{"compound": "CoRh2Te6", "space_group": "C2/m, no. 12", "method": "r²SCAN+rVV10", "mean interband ε″ (800–2500 nm)": 24}